Formula; Space group; Case; Functional; Remark; Result; measured
PbBrF; Pnma, #62; -; revTPSS; -; calculated band gap 3.5 eV; -
CaV2O6; C2/m; -; r2SCAN+U; -; volume 12 Å³/atom; -
ZnMoN2; R3m, #160; -; rev-vdW-DF2; -; "density 7.47 g/cm³; energy above competing phases 8 meV/atom"; -
Mg13O12(O2); R-3, #148; -; r²SCAN; -; "density 3.52 g/cm³; energy above competing phases 84 meV/atom; cohesive energy 5.08 eV/atom"; -
Ni3InGa2; P-6m2, #187; -; r²SCAN; -; volume 15 Å³/atom; -
Be6Al4Si8C11N4; P3m1; -; DD-r2SCANH; -; calculated band gap 2.1 eV; -
InAl3O6; R3, #146; carriers: electrons; full matrix elements in PBEsol, on HSE06's bands; -; electron mobility from full matrix elements 200 cm²/(V s); -
Sr3Ca2Ge2N6; C2/m, #12; -; r²SCAN; -; energy of formation -0.9 eV/atom; -
barite-type CaSO4; Pnma, #62; -; r2SCAN+rVV10; -; calculated band gap 7.0 eV; -
Ca3NdO4; Pm-3m, #221; -; r²SCAN; -; "shear modulus 82 GPa; Young's modulus 202 GPa"; -
ZnH2; P42/mnm; temperature: 300, bands: hse06, carriers: electrons, doping: 19; phonons at Γ and the response to a field (r2SCAN); -; "static permittivity, as AMSET was given it 27.4; polar phonon's effective energy 101 meV"; -
TlYTe2; R-3m, #166; -; HSE; -; calculated band gap 1.0 eV; -
Ge3Te2O12; R-3, #148; -; r²SCAN; -; "density 4.63 g/cm³; cohesive energy 4.30 eV/atom"; -
HgAl2SiP4; I-42m; -; HSE; -; "calculated least direct gap 2.42 eV; calculated band gap with spin-orbit coupling 2.36 eV; density 4.07 g/cm³; energy above competing phases -5 meV/atom"; -
Ca4TlSn3; P4/mmm, #123; -; r2SCAN, from the optical spectrum; -; plasma energy of the free electrons 5.82 eV; -
Sc3O4(111); Fd-3m, #227; -; GGA-PBEsol; perhaps lowered by a distortion; surface energy 1.1 J/m2; -
Sn2GeTeSe2; Pnma, #62; -; r2SCAN+rVV10; -; calculated least direct gap 0.80 eV; -
AlGe2P; R3m; temperature: 300; HSE; -; "lattice thermal conductivity along c at 300 K by the Boltzmann equation in HSE06 36.83 W/(m K); rise in the lattice thermal conductivity in HSE06 at 300 K with one isotope of each element 11.5 %"; -
Al2Si5As2; P3m1, #156; -; r²SCAN; -; energy of formation -0.2 eV/atom; -
ZnO; F-43m, #216; temperature: 300; r²SCAN; -; "lattice thermal conductivity in its best direction at 300 K by the Boltzmann equation in r2SCAN 53.03 W/(m K); mean lattice thermal conductivity with one isotope of each element at 300 K by the Boltzmann equation in r2SCAN 59.56 W/(m K); share of the heat-carrying phonons' scattering that is by four-phonon collisions at 300 K by the Boltzmann equation in r2SCAN 13.7 %; free path beyond which half of the heat is carried at 300 K by the Boltzmann equation in r2SCAN 123.1 nm; lattice thermal conductivity along a at 300 K by the Boltzmann equation in r2SCAN 53.03 W/(m K); lattice thermal conductivity along b at 300 K by the Boltzmann equation in r2SCAN 53.03 W/(m K)"; ZnO (wurtzite, P63mc): thermal conductivity 60 W/(m K) (in the basal plane)
Y3Ge7; Cmmm, #65; -; r²SCAN; -; net moment 0.0 μB/atom; -
NaSi3As3; Cmc21, #36; -; HSE; -; calculated band gap 1.5 eV; -
BaPr2Se3; P-3m1, #164; -; isotropic Eliashberg theory in r2SCAN; -; superconducting temperature by isotropic Eliashberg theory 0.4 K; -
Co5Ge2B(111); I4/mcm, #140; -; r²SCAN; -; work function 4.5 eV; -
Tl2HgS2; P-1, #2; -; HSE; -; calculated band gap 0.9 eV; -
Be2TeSe; I-42d; -; r²SCAN; -; calculated least direct gap 2.62 eV; -
KAu3SnSi2Te6(11-20); P312, #149; -; r2SCAN+rVV10; -; surface energy 0.3 J/m2; -
NaSb3Te2; P-3m1, #164; -; r²SCAN; -; calculated least direct gap 0.42 eV; -
AgHg2GaTe4; I-4, #82; -; Boltzmann equation in r2SCAN+rVV10; -; "share of the lattice thermal conductivity that is tunnelling between modes at 300 K by the Boltzmann equation in r2SCAN 14.10 %; mean width of the phonons, as a share of their frequency, at 300 K by the Boltzmann equation in r2SCAN 6.06 %"; -
MgHgSi2As4; I-4; -; r2SCAN+rVV10; -; "shear modulus 33 GPa; Young's modulus 86 GPa"; -
CsKNaAlH2F4; I-4m2, #119; -; HSE; -; calculated band gap 7.0 eV; -
Mg2TaN2; P63/mmc, #194; spin-orbit: if heavy; the bands' velocities (r2SCAN, with PBEsol's spin-orbit correction); -; plasma energy in r2SCAN, with any correction for spin-orbit coupling 4.29 eV; -